Simulation summary

We ran rev-vdW-DF2 on Rh(hfac)(CO)2* → Rh(hfac)(CO)* + CO* on Rh(211) + 5.6 Al/nm² (1.78 nm² cell, hfac: hexafluoroacetylacetonate) (remark: this method missed its lab check on clean surfaces' barriers; it binds differently on the clean surface) and found that its ΔEa,app (covered − clean), with gas-phase reference states is -1.44 eV.
We ran r2SCAN+rVV10//rev-vdW-DF2 on the reaction CH3OH* → CH2OH* + H* on Ru(0001) precovered with 2.0 CH2CHCHCH2 per nm² (1.02 nm² cell) (remark: the same calculation in rev-vdW-DF2 missed its lab check on clean surfaces' barriers; it binds differently on the clean surface) and found that its ΔEa,app (covered − clean), with gas-phase reference states is 0.30 eV.